First-principles data

hydroxylated α-cristobalite SiO₂(101) (single silanols, 4.9 OH/nm²), band of the Si-O stretch of O bonded to Hf and Si (mixed with the Hf-O stretch of O bonded to Hf and Si; motion of the slab's own bonds; one mode per cell) at the reacting site after the step O-HfCl3* + glycol → O-HfCl2(OCH2CH2OH)* + HCl (earlier: HfCl4 binds at O-H and loses Cl as HCl), 1.6 nm² per periodic cell by rev-vdW-DF2 (remark: not checked against measurements; the product may have lower forms) -> integrated IR absorption intensity per cell, polarised along the surface normal 300 km/mol
TiN(111) capped by a complete O layer occupying the sites the next N layer would take, one O in three bearing H, band of the Si-O stretch of O bonded to Si and three Ti (mixed with the symmetric Ti-O stretch of O bonded to Si and three Ti; one mode per cell) at the reacting site after the step O-H* + SiMe3(NMe2) → O-SiMe3* + HNMe2, 0.9 nm² per periodic cell by r2SCAN+rVV10 (remark: not checked against measurements; an idealized termination; the product may have lower forms) -> integrated IR absorption intensity per cell, polarised along the surface normal 100 km/mol
amorphous InGaZnO₄ with 6.9 OH/nm², band of the rock of SiH2 bonded to two O (mixed with the bend of OH bonded to Ga and Si; one mode per cell) at the reacting site after the step O-SiH2(NHtBu)* + H2O → O-SiH2(OH)* + tBuNH2 (earlier: SiH2(NHtBu)2 binds at O-H and loses NHtBu as tBuNH2), 1.2 nm² per periodic cell by DFT (PBEsol) (remark: not checked against measurements; one small patch, and a learned potential made the glass; the product may have lower forms) -> integrated IR absorption intensity per cell, polarised along the surface normal 18 km/mol
β-Si₃N₄(0001) (NH₂: 6.0 nm⁻², NH: 6.0 nm⁻²), band of the antisymmetric Si-C stretch of CH3 bonded to Si (mixed with the rock of CH3 bonded to Si; the lower in wavenumber of 2 such; one mode per cell) at the reacting site after the step N-H* + SiMe2(NMe2)2 → N-SiMe2(NMe2)* + HNMe2, 1.5 nm² per periodic cell by rev-vdW-DF2 (remark: not checked against measurements; the product may have lower forms) -> integrated IR absorption intensity per cell, polarised along the surface normal 0.0 km/mol
clean (110) surface of molybdenum, band of the antisymmetric N-C stretch of CH3 bonded to N (mixed with the rock of CH3 bonded to N; one mode per cell) at the reacting site before the step NMe2* → MeN=CH2* + H* (earlier: NMe2 is adsorbed alone), 1.1 nm² per periodic cell by r2SCAN+rVV10 (remark: not checked against measurements) -> integrated IR absorption intensity per cell, polarised along the surface normal 0.0 km/mol
bare Ru(0001), band of the C-H stretch of CH3 bonded to C (the lower in wavenumber of 2 such; 2 modes per cell) at the reacting site after the step SiH3(NiPr2) → SiH3* + NiPr2*, 1.0 nm² cell by rev-vdW-DF2 (remark: not checked against measurements; the product may have lower forms) -> integrated IR absorption intensity per cell, polarised along the surface normal 10 km/mol
H/Si(100)-(2×1) at 1 ML coverage (one H on each dimerized Si), band of the bend of CH bonded to two C (the 5th highest in wavenumber of 9 such; 2 modes per cell) at the reacting site after the step Si-H* + SiPh(OMe)3 → Si-SiPh(OMe)2* + MeOH, 1.2 nm² per periodic cell by r2SCAN+rVV10 (remark: not checked against measurements; the product may have lower forms) -> integrated IR absorption intensity per cell, polarised along the surface normal 0.0 km/mol
hydroxylated (1̄11)-oriented monoclinic HfO₂ surface with 2.3 × 10¹⁴ terminal and 2.3 × 10¹⁴ bridging OH per cm², band of the O-H stretch of hydrogen-bonded OH bonded to two Hf (one mode per cell) at the reacting site after the step O-H* + RuCp2 → O-Ru(C5H5)* + CpH, 1.3 nm² per periodic cell by r2SCAN+rVV10 (remark: not checked against measurements; the product may have lower forms) -> integrated IR absorption intensity per cell, polarised along the surface normal 20 km/mol
Ge(110) slab with H atoms on the remaining surface sites, band of the scissor of BH2 bonded to Ge (one mode per cell) at the reacting site after the step BH3(g) → BH2* + H* (at two bonded surface atoms (bare Ge and bare Ge)), 1.4 nm² per periodic cell by rev-vdW-DF2 (remark: not checked against measurements; the product may have lower forms) -> integrated IR absorption intensity per cell, polarised along the surface normal 13 km/mol
clean (110) surface of tungsten, band of the symmetric W-F stretch of F bonded to two W (mixed with the W-F stretch of F bonded to Mo and W; one mode per cell) at the reacting site after the step MoF6 → MoF5* + F*, 1.1 nm² per periodic cell by rev-vdW-DF2 (remark: not checked against measurements; the product may have lower forms) -> integrated IR absorption intensity per cell, polarised along the surface normal 1.0 km/mol
AlN(10-10), with one OH on each top Al and one H on each top N, band of the bend of OH bonded to Al (mixed with the Al-O stretch of OH bonded to Al; one mode per cell) at the reacting site after the step O-H* + SiMe3(NMe2) → O-SiMe3* + HNMe2, 0.9 nm² cell by DFT (PBEsol) (remark: not checked against measurements; the product may have lower forms) -> integrated IR absorption intensity per cell, polarised along the surface normal 13 km/mol
hydroxylated (0001) surface of hexagonal La₂O₃ with 10.0 OH groups per square nanometer, band of the O-H stretch of OH bonded to three La (3 modes per cell) at the reacting site before the step O-H* + HfCl4 → O-HfCl3* + HCl, 1.2 nm² per periodic cell by r2SCAN+rVV10 (remark: not checked against measurements; one of several forms of this termination) -> integrated IR absorption intensity per cell, polarised along the surface normal 20 km/mol